r²SCAN+rVV10//rev-vdW-DF2 predicts that solid Cu(C8H15N2)2 (C8H15N2 has SMILES CC[N-]C(C)=CC(C)=NC) (molecular crystal, space group P$\bar{1}$, Z = 4 in the primitive cell) (remark: the same calculation in rev-vdW-DF2 missed its lab check on differences between like compounds) has a static sublimation energy (no vibrations) of 137.9 kJ/mol and a sublimation enthalpy at 298 K (estimated as the static energy minus 2RT) of 133.0 kJ/mol.
PBE0-D4//rev-vdW-DF2 gives the sublimation 1/2 Ga2(C6H12NO)2(Me)4(s) → GaC8H18NO(g) (C6H12NO has SMILES CC([O-])=NC(C)(C)C) (molecular crystal, space group P-1, hypothetical packing copied from the Al analogue) (remark: the same calculation in rev-vdW-DF2 missed its lab check on differences between like compounds; a free molecule has an imaginary mode) a static sublimation energy (no vibrations) of 78.7 kJ/mol and a sublimation enthalpy at 298 K of 73.5 kJ/mol.
PBE0-D4//rev-vdW-DF2 predicts that solid La(C8H17N2)3 (C8H17N2 has SMILES CC[N-]C(C)=NC(C)(C)C) (hypothetical molecular crystal, P21/c, primitive cell containing 4 f.u., structure prototype: the Gd analog) (remark: the same calculation in rev-vdW-DF2 missed its lab check on differences between like compounds) has a static sublimation energy (no vibrations) of 128.5 kJ/mol, a sublimation enthalpy at 298 K (estimated as the static energy minus 2RT) of 123.6 kJ/mol and a D4 dispersion part of the static sublimation energy of 155.9 kJ/mol.
PBE0-D4//rev-vdW-DF2 gives the sublimation 2 Al(tmeda)H3(s) → Al2C12H38N4(g) (chain structure, space group P21/c, 4 formula units per primitive cell) (remark: the same calculation in rev-vdW-DF2 missed its lab check on differences between like compounds) a static sublimation energy (no vibrations) of 158.5 kJ/mol and a sublimation enthalpy at 298 K of 152.4 kJ/mol.
r²SCAN-D4//rev-vdW-DF2 predicts that solid Mo(C4H6F3O)4O (C4H6F3O has SMILES CC(C)([O-])C(F)(F)F) (molecular crystal, space group P-1, hypothetical packing copied from the W analogue) (remark: the same calculation in rev-vdW-DF2 missed its lab check on differences between like compounds) has a static sublimation energy (no vibrations) of 113.0 kJ/mol, a sublimation enthalpy at 298 K of 108.7 kJ/mol and a D4 dispersion part of the static sublimation energy of 73.5 kJ/mol.
PBE0-D4//rev-vdW-DF2 predicts that the sublimation Zn2(C5H15N2Si)2(Et)2(s) → Zn2(C5H15N2Si)2(Et)2(g) (C5H15N2Si has SMILES CN(C)[N-][Si](C)(C)C) (molecular crystal, space group P-1, 1 formula unit per primitive cell, an ordered model of a disordered crystal) (remark: the same calculation in rev-vdW-DF2 missed its lab check on differences between like compounds) has a static sublimation energy (no vibrations) of 111.4 kJ/mol, a sublimation enthalpy at 298 K (estimated as the static energy minus 2RT) of 106.5 kJ/mol and a D4 dispersion part of the static sublimation energy of 125.9 kJ/mol.
r²SCAN+rVV10//rev-vdW-DF2 predicts that solid Ga(C8H14NO)Cl2 (C8H14NO has SMILES CC([O-])=CC(C)=NC(C)C) (molecular crystal, space group P21/c, Z = 4 in the primitive cell) (remark: the same calculation in rev-vdW-DF2 missed its lab check on differences between like compounds) has a static sublimation energy (no vibrations) of 120.8 kJ/mol and a sublimation enthalpy at 298 K (estimated as the static energy minus 2RT) of 115.9 kJ/mol.
r²SCAN-D4//rev-vdW-DF2 predicts that the volatilization of 2 formula units of crystalline MoOF$_4$ as one Mo$_2$F$_8$O$_2$ molecule (1D chain structure, P21/c, 8 f.u. per primitive cell) (remark: the same calculation in rev-vdW-DF2 missed its lab check on differences between like compounds) has a static sublimation energy (no vibrations) of 85.5 kJ/mol and a sublimation enthalpy at 298 K of 80.7 kJ/mol.
r²SCAN+rVV10//rev-vdW-DF2 gives solid Mo(C9H14Si)2 (C9H14Si has SMILES C[Si](C)(C)c1ccccc1) (molecular crystal, space group P212121, 4 formula units per primitive cell, hypothetical packing copied from the Cr analogue) (remark: the same calculation in rev-vdW-DF2 missed its lab check on differences between like compounds) a static sublimation energy (no vibrations) of 131.0 kJ/mol and a sublimation enthalpy at 298 K (estimated as the static energy minus 2RT) of 126.1 kJ/mol.
r²SCAN-D4//rev-vdW-DF2 predicts that solid Mo(C12H21N2)2(NtBu)O (C12H21N2 has SMILES Cc1c(C(C)(C)C)n[n-]c1C(C)(C)C) (molecular crystal, space group P-1, 4 formula units per primitive cell) (remark: the same calculation in rev-vdW-DF2 missed its lab check on differences between like compounds) has a static sublimation energy (no vibrations) of 145.0 kJ/mol, a sublimation enthalpy at 298 K (estimated as the static energy minus 2RT) of 140.1 kJ/mol and a D4 dispersion part of the static sublimation energy of 104.3 kJ/mol.
r²SCAN+rVV10//rev-vdW-DF2 predicts that solid Ga2(C12H18N2O2)(Me)4 (C12H18N2O2 has SMILES CC([O-])=CC(C)=NCCN=C(C)C=C(C)[O-]) (molecular crystal, space group P-1, 1 formula unit per primitive cell, hypothetical packing copied from the Al analogue) (remark: the same calculation in rev-vdW-DF2 missed its lab check on differences between like compounds) has a static sublimation energy (no vibrations) of 160.1 kJ/mol and a sublimation enthalpy at 298 K of 154.6 kJ/mol.
r²SCAN-D4//rev-vdW-DF2 predicts that the sublimation 1/2 In2(dmae)2(Me)4(s) → InC6H16NO(g) (molecular crystal, space group Pccn, 4 formula units per primitive cell) (remark: the same calculation in rev-vdW-DF2 missed its lab check on differences between like compounds) has a static sublimation energy (no vibrations) of 133.0 kJ/mol and a sublimation enthalpy at 298 K (estimated as the static energy minus 2RT) of 128.0 kJ/mol.
PBE0-D4//rev-vdW-DF2 gives solid Rh(C5H7O3)3 (C5H7O3 has SMILES COC(=O)C=C(C)[O-]) (hypothetical molecular crystal, P$\bar{1}$, primitive cell containing 2 f.u., structure prototype: the Al analog) (remark: the same calculation in rev-vdW-DF2 missed its lab check on differences between like compounds) a static sublimation energy (no vibrations) of 129.5 kJ/mol, a sublimation enthalpy at 298 K (estimated as the static energy minus 2RT) of 124.5 kJ/mol and a D4 dispersion part of the static sublimation energy of 135.6 kJ/mol.
rev-vdW-DF2 gives solid Rh(C8H12)(C9H7) (C8H12 has SMILES CC1=C(C)C(C)=C1C, C9H7 has SMILES c1cc[c-]2cccc2c1) (molecular crystal, space group P21, 2 formula units per primitive cell, hypothetical packing copied from the Co analogue) (remark: this method missed its lab check on differences between like compounds; this functional's sublimation energies depend on the pseudopotentials) a static sublimation energy (no vibrations) of 101.2 kJ/mol, a sublimation enthalpy at 298 K of 95.8 kJ/mol, an energy to separate the crystal into unrelaxed molecules of 106.6 kJ/mol and an energy change of a free molecule on relaxing from its shape in the crystal of -5.4 kJ/mol.
r²SCAN-D4//rev-vdW-DF2 predicts that Ti(NO$_3$)$_4$ in solid form (molecular crystal, space group P21/c, Z = 4 in the primitive cell) (remark: the same calculation in rev-vdW-DF2 missed its lab check on differences between like compounds) has a static sublimation energy (no vibrations) of 76.2 kJ/mol, a sublimation enthalpy at 298 K of 70.9 kJ/mol and a D4 dispersion part of the static sublimation energy of 43.2 kJ/mol.
r²SCAN+rVV10//rev-vdW-DF2 predicts that the sublimation 1/2 Hf2(dmap)2(OiPr)6(s) → HfC14H33NO4(g) (molecular crystal (hypothetical), prototype: Zr analogue, space group: P$\bar{1}$, f.u. per primitive cell: 2, disorder: approximated by an ordered model) (remark: the same calculation in rev-vdW-DF2 missed its lab check on differences between like compounds) has a static sublimation energy (no vibrations) of 180.8 kJ/mol and a sublimation enthalpy at 298 K (estimated as the static energy minus 2RT) of 175.8 kJ/mol.
PBE0-D4//rev-vdW-DF2 gives solid Hf(C6H7N2)2(NMe2)2 (C6H7N2 has SMILES CN=c1cccc[n-]1) (molecular crystal, space group Fdd2, 2 formula units per primitive cell, hypothetical packing copied from the Ti analogue) (remark: the same calculation in rev-vdW-DF2 missed its lab check on differences between like compounds) a static sublimation energy (no vibrations) of 113.1 kJ/mol, a sublimation enthalpy at 298 K (estimated as the static energy minus 2RT) of 108.2 kJ/mol and a D4 dispersion part of the static sublimation energy of 134.2 kJ/mol.
PBE0-D4//rev-vdW-DF2 gives Zr(C$_5$H$_5$)$_2$Cl$_2$ in solid form (molecular crystal, space group P$\bar{1}$, Z = 4 in the primitive cell) (remark: the same calculation in rev-vdW-DF2 missed its lab check on differences between like compounds) a static sublimation energy (no vibrations) of 101.3 kJ/mol, a sublimation enthalpy at 298 K of 96.0 kJ/mol and a D4 dispersion part of the static sublimation energy of 87.9 kJ/mol.
r²SCAN+rVV10//rev-vdW-DF2 gives the sublimation Ga2(NHtBu)2H4(s) → Ga2(NHtBu)2H4(g) (molecular crystal, space group Pccn, 4 formula units per primitive cell) (remark: the same calculation in rev-vdW-DF2 missed its lab check on differences between like compounds) a static sublimation energy (no vibrations) of 94.6 kJ/mol and a sublimation enthalpy at 298 K (estimated as the static energy minus 2RT) of 89.6 kJ/mol.
r²SCAN-D4//rev-vdW-DF2 gives the sublimation Al2(NEt2)2H4(s) → Al2(NEt2)2H4(g) (molecular crystal, space group P21/c, Z = 2 in the primitive cell) (remark: the same calculation in rev-vdW-DF2 missed its lab check on differences between like compounds) a static sublimation energy (no vibrations) of 83.2 kJ/mol, a sublimation enthalpy at 298 K of 79.3 kJ/mol and a D4 dispersion part of the static sublimation energy of 51.9 kJ/mol.
PBE0-D4//rev-vdW-DF2 gives solid Sn(C12H28NP2Te2)2 (C12H28NP2Te2 has SMILES CC(C)P(=[Te])(N=P([Te-])(C(C)C)C(C)C)C(C)C) (molecular crystal, space group C2/c, 4 formula units per primitive cell) (remark: the same calculation in rev-vdW-DF2 missed its lab check on differences between like compounds) a static sublimation energy (no vibrations) of 198.9 kJ/mol, a sublimation enthalpy at 298 K (estimated as the static energy minus 2RT) of 193.9 kJ/mol and a D4 dispersion part of the static sublimation energy of 232.4 kJ/mol.
rev-vdW-DF2 gives solid Ru(C12H17O)(C5Me5) (C12H17O has SMILES C=C(C)C=C1C=C([O-])CC(C)(C)C1) (molecular crystal, space group P21/c, Z = 4 in the primitive cell) (remark: this method missed its lab check on differences between like compounds; this functional's sublimation energies depend on the pseudopotentials) a static sublimation energy (no vibrations) of 133.9 kJ/mol, a sublimation enthalpy at 298 K (estimated as the static energy minus 2RT) of 128.9 kJ/mol, an energy to separate the crystal into unrelaxed molecules of 138.1 kJ/mol and an energy change of a free molecule on relaxing from its shape in the crystal of -4.3 kJ/mol.
rev-vdW-DF2 gives the sublimation Ga3(NMe2)3H6(s) → Ga3(NMe2)3H6(g) (molecular crystal, space group P21/c, 4 formula units per primitive cell) (remark: this method missed its lab check on differences between like compounds; this functional's sublimation energies depend on the pseudopotentials) a static sublimation energy (no vibrations) of 90.0 kJ/mol, a sublimation enthalpy at 298 K of 86.4 kJ/mol, an energy to separate the crystal into unrelaxed molecules of 92.0 kJ/mol and an energy change of a free molecule on relaxing from its shape in the crystal of -2.0 kJ/mol.
PBE0-D4//rev-vdW-DF2 gives the sublimation of 1/2 Al$_2$I$_6$(s) to AlI$_3$(g) (molecular crystal, space group P21/c, Z = 2 in the primitive cell) (remark: the same calculation in rev-vdW-DF2 missed its lab check on differences between like compounds) a static sublimation energy (no vibrations) of 130.3 kJ/mol and a sublimation enthalpy at 298 K of 125.5 kJ/mol.
rev-vdW-DF2 gives solid Mg(C8H20N2)(hfac)2 (C8H20N2 has SMILES CCN(CC)CCN(C)C) (molecular crystal, P21/c, Z = 4 (primitive cell), ordered model of the disordered structure) (remark: this method missed its lab check on differences between like compounds; this functional's sublimation energies depend on the pseudopotentials) a static sublimation energy (no vibrations) of 121.3 kJ/mol, a sublimation enthalpy at 298 K (estimated as the static energy minus 2RT) of 116.3 kJ/mol, an energy to separate the crystal into unrelaxed molecules of 126.5 kJ/mol and an energy change of a free molecule on relaxing from its shape in the crystal of -5.2 kJ/mol.
rev-vdW-DF2 predicts that solid Ni(C6H14NO)2 (C6H14NO has SMILES CN(C)C(C)(C)C[O-]) (crystal type: molecular, space group: Pbca, formula units per cell: 4) (remark: this method missed its lab check on differences between like compounds; this functional's sublimation energies depend on the pseudopotentials) has a static sublimation energy (no vibrations) of 128.2 kJ/mol, a sublimation enthalpy at 298 K of 123.4 kJ/mol, an energy to separate the crystal into unrelaxed molecules of 133.7 kJ/mol and an energy change of a free molecule on relaxing from its shape in the crystal of -5.5 kJ/mol.
r²SCAN-D4//rev-vdW-DF2 gives solid Au(CNtBu)(CF3) (CF3 has SMILES F[C-](F)F) (molecular crystal, P21/c, Z = 8 (primitive cell), ordered model of the disordered structure) (remark: the same calculation in rev-vdW-DF2 missed its lab check on differences between like compounds; the crystal's structure is less sure, from a coarse mesh) a static sublimation energy (no vibrations) of 110.2 kJ/mol, a sublimation enthalpy at 298 K (estimated as the static energy minus 2RT) of 105.3 kJ/mol and a D4 dispersion part of the static sublimation energy of 40.9 kJ/mol.
rev-vdW-DF2 gives the sublimation 1/2 Hf2(C6H18N4Si)2(NMe2)4(s) → HfC10H30N6Si(g) (C6H18N4Si has SMILES CN(C)[Si]([N-2])(N(C)C)N(C)C) (molecular crystal, space group P21/c, Z = 2 in the primitive cell) (remark: this method missed its lab check on differences between like compounds; this functional's sublimation energies depend on the pseudopotentials) a static sublimation energy (no vibrations) of 298.1 kJ/mol and a sublimation enthalpy at 298 K of 294.0 kJ/mol.
r²SCAN+rVV10//rev-vdW-DF2 gives solid Cu(C5H2F7N2)2 (C5H2F7N2 has SMILES N=C(C(F)=C([NH-])C(F)(F)F)C(F)(F)F) (molecular crystal, space group P21/c, 2 formula units per primitive cell) (remark: the same calculation in rev-vdW-DF2 missed its lab check on differences between like compounds) a static sublimation energy (no vibrations) of 159.9 kJ/mol and a sublimation enthalpy at 298 K of 155.7 kJ/mol.
r²SCAN-D4//rev-vdW-DF2 predicts that solid In(C6H14PSe2)3 (C6H14PSe2 has SMILES CC(C)P(=[Se])([Se-])C(C)C) (hypothetical molecular crystal, P21/c, primitive cell containing 4 f.u., structure prototype: the Ga analog) (remark: the same calculation in rev-vdW-DF2 missed its lab check on differences between like compounds) has a static sublimation energy (no vibrations) of 156.0 kJ/mol, a sublimation enthalpy at 298 K (estimated as the static energy minus 2RT) of 151.1 kJ/mol and a D4 dispersion part of the static sublimation energy of 120.2 kJ/mol.
r²SCAN-D4//rev-vdW-DF2 predicts that solid C12H27S3Sb (SMILES CC(C)(C)[S][Sb]([S]C(C)(C)C)[S]C(C)(C)C) (molecular crystal, space group P63, 2 formula units per primitive cell, an ordered model of a disordered crystal) (remark: the same calculation in rev-vdW-DF2 missed its lab check on differences between like compounds) has a static sublimation energy (no vibrations) of 110.3 kJ/mol, a sublimation enthalpy at 298 K (estimated as the static energy minus 2RT) of 105.4 kJ/mol and a D4 dispersion part of the static sublimation energy of 73.1 kJ/mol.
PBE0-D4//rev-vdW-DF2 predicts that solid Ir(C11H18P)(CO) (C11H18P has SMILES CCP(CC)CCc1cc[cH-]c1) (molecular crystal, space group Pna21, 4 formula units per primitive cell, hypothetical packing copied from the Rh analogue) (remark: the same calculation in rev-vdW-DF2 missed its lab check on differences between like compounds) has a static sublimation energy (no vibrations) of 111.9 kJ/mol, a sublimation enthalpy at 298 K (estimated as the static energy minus 2RT) of 106.9 kJ/mol and a D4 dispersion part of the static sublimation energy of 108.0 kJ/mol.